[DFT-PBEsol] Cs2NbVS4 in P-6m2: modulus of rigidity (Hill average) = 46.85 GPa, aggregate Young's modulus Y (VRH) = 116.0 GPa, elastic constant C11 = 133.4 GPa, elastic constant C12 = 47.95 GPa, elastic constant C13 = 32.36 GPa, elastic constant C33 = 171.3 GPa
[PET-OMat-S (machine-learned potential)] Ti₃HfN₂ in P4mm: modulus of rigidity (Hill average) = 108.4 GPa, aggregate Young's modulus Y (VRH) = 268.7 GPa, elastic constant C11 = 329.3 GPa, elastic constant C12 = 113.6 GPa, elastic constant C13 = 109.7 GPa, elastic constant C33 = 239.4 GPa